First-principles data

* Zn2AuY3 (space group No. 123): DFT-r2SCAN average volume per atom 22.7 Å³ per atom
* Sn2CoSc8 (space group No. 71): DFT-r2SCAN average volume per atom 22.0 Å³ per atom
* AgLi4Br5 (space group No. 156): r2SCAN+rVV10 average volume per atom 25.5 Å³ per atom
* CaTl2KCl5 (space group No. 36): r2SCAN+rVV10 average volume per atom 30.9 Å³ per atom
* V2PuRbO8 (space group No. 12): DFT-r2SCAN average volume per atom 18.4 Å³ per atom
* Au3In2Bi (space group Cmcm): DFT-r2SCAN average volume per atom 23.5 Å³ per atom
* CaIr2Al2 (space group P4/mbm): DFT-r2SCAN average volume per atom 16.2 Å³ per atom
* Ru2Ta2Sc (space group No. 63): DFT-r2SCAN average volume per atom 16.4 Å³ per atom